K2Pa2PuTe6 [C2/m] was studied in r2SCAN+rVV10, where its nearest neighbours (Pa–Te) equals 3.11 Å, its nearest neighbours (Pu–Te) equals 3.18 Å and its nearest neighbours (K–Te) equals 3.49 Å.
clinopyroxene CaZnGe₂O₆ [C2/c] was studied in r2SCAN shifted to the HSE06 gap, where its refractive index at long wavelengths equals 1.80, its electronic permittivity equals 3.26, its refractive index at 589 nm equals 1.83, its birefringence at long wavelengths equals 0.048, its birefringence at 589 nm equals 0.050 and its Abbe number equals 47.
Within r2SCAN meta-GGA, SrPbZn₂O₂S₂ [P3m1] is found to have a nearest neighbours (Zn–O) of 1.90 Å, a nearest neighbours (Sr–O) of 2.37 Å, a nearest neighbours (Zn–S) of 2.39 Å and a nearest neighbours (Pb–O) of 2.42 Å.
ScMg₁₄Ag [P4/mmm] was studied in r2SCAN meta-GGA, where its resistivity times mean free path along worst axis equals 20.5 ×10⁻¹⁶ Ω m².